DFT results

VNiGa in I4mm, (110) surface, 11.3 Å film
functional: r2SCAN+rVV10
surface energy: 2.24 J/m2

In2Zn2YLa in P-3m1, no. 164, (11-20) slab, 4.6 Å film
functional: r²SCAN
surface energy: 1.13 J/m2

RuPdGa2 in Fm-3m, (110) surface, 4.3 Å film
functional: HSEsol
remark: doubtful: it includes the strain energy of another functional's geometry
surface energy: 1.67 J/m2

TiPt in Pnma, (100) surface, 10.1 Å film
functional: r²SCAN
remark: doubtful: it includes the strain energy of another functional's geometry
surface energy: 2.12 J/m2

Al4CuNiRu2 in I4mm, no. 107, (100) slab, 10.0 Å film
functional: HSE06
remark: doubtful: it includes the strain energy of another functional's geometry
surface energy: 2.13 J/m2

cubic double perovskite barium yttrium niobate, (110) slab, 8.9 Å film
functional: AM05
remark: doubtful: it includes the strain energy of another functional's geometry
surface energy: 1.31 J/m2

SnCo3Nb2 in P6_3/mmc, no. 194, (10-10) slab, 12.9 Å film
functional: PBEsol
surface energy: 2.78 J/m2

CuCN2 in Cmcm, (100) surface, 5.9 Å film
functional: SevenNet-l3i5 (machine-learned potential)
remark: doubtful: the cells may differ in a second way, such as a distortion that only some of them made, so their differences needn't come from the stated change
surface energy: 0.44 J/m2

Mo2Si3C5 in Imm2, no. 44, (010) slab, 7.6 Å film
functional: r²SCAN
surface energy: 1.41 J/m2

PtLuP in P-6m2, no. 187, (11-20) slab, 10.1 Å film
functional: PET-MAD-S 1.6 (machine-learned potential)
surface energy: 1.62 J/m2

Sn4CuAu2 in C2/m, no. 12, (001) slab, 11.7 Å film
functional: r²SCAN
surface energy: 0.57 J/m2

Rh2ZnGe in Fm-3m, (110) surface, 6.3 Å film
functional: PET-MAD-S 1.6 (machine-learned potential)
surface energy: 1.44 J/m2